First-principles data

Formula  Case  Functional  Remark  ⁷¹Ga C_Q [MHz]
amorphous indium-gallium oxide (1:5 In:Ga)  Ga atom (bonded to 4 O; 3.91 Å from the defect) at an O vacancy holding one H (charge +1; as H on metal; the missing O was bonded to 1 In and 2 Ga; nearest metals Ga at 1.7 Å, Ga at 1.8 Å, In at 2.6 Å, Ga at 3.3 Å and In at 3.7 Å)  LAK on r2SCAN geometries  such values missed their lab check; a learned potential made the glass  -22.3
a-Ga2O3  Ga atom (bonded to 5 O; 2.65 Å from the defect) at interstitial H (charge +1; as a hydroxyl; nearest metals Ga at 2.4 Å, Ga at 2.7 Å, Ga at 3.1 Å, Ga at 3.3 Å and Ga at 3.3 Å)  HSE06 on r2SCAN geometries  such values missed their lab check; a learned potential made the glass  -21.0